First-principles data

In2Se4Sr (#97) by r2SCAN+D3(BJ) → static εr 12.0
BeS3Zn2 (#44), external pressure of 6 GPa by r2SCAN+D3(BJ)-ATM → static εr 7.6
KTl2Br3 (Immm) by r²SCAN → static εr 12.4
cubic perovskite Cl3MgRb, under biaxial strain of +0.5% in the (110) plane by r²SCAN → static εr 8.7
ordered InP0.5As0.5 (#26) by r²SCAN (remark: doubtful) → static εr 13.4
RbTlHgS2 (P2/c) by r²SCAN → static εr 9.5
ordered Mg0.6Zn0.4S (#160) by r²SCAN → static εr 7.2
CaO3Pd (#182) by SG4 → static εr 10.8
AuH3Rb (#139) by r²SCAN → static εr 8.2
chalcopyrite AlCuS2 (#122), uniaxial strain ε = +1% along [001] by PBEsol → static εr 8.8 [measured: unstrained AlCuS2 (I-42d): static permittivity 7]
Hf2O6PbSn (#160) by PBEsol → static εr 32.6
BaSrCaB2O6 (Cm) by r2SCAN+D3(BJ) → static εr 11.5
ordered Cd0.25Zn0.75WO4 (#3), ε_biax = +2% in the (100) plane, all other strains zero by PBEsol → static εr 22.8
Cl6K2RbSc (#148), uniaxial strain ε = +1.5% along [11-20] by r²SCAN → static εr 5.7
Br2CaCl2 (#2) by PBEsol → static εr 8.9
S2Si (#154) by PBEsol → static εr 9.3
AgGa2LiS4 (#82) by r2SCAN+D3(BJ)-ATM → static εr 8.0
ordered MgSe0.2Te0.8 (#119) by PBEsol → static εr 7.9
InO6YZn3 (#160), with the lattice vectors of ScZn3InO6 by r²SCAN (remark: doubtful) → static εr 12.5
InMoO4F (C2/m), at 1.5 GPa by r²SCAN → static εr 6.5
BeSe3Te2Zn4 (#44), uniaxial strain ε = -0.5% along [010] by PBEsol (remark: doubtful) → static εr 10.5
ilmenite-type O3SnZn (#148) by r2SCAN+D3(BJ)-ATM → static εr 13.5
BaBr5SbSr3 (#44), under biaxial strain of -1.6% in the (010) plane by PBEsol (remark: doubtful) → static εr 9.0
wolframite-type O4WZn, uniaxial strain ε = +1.2% along [001] by r²SCAN → static εr 18.3 [measured: unstrained O4WZn (P2/c): static permittivity 16.6]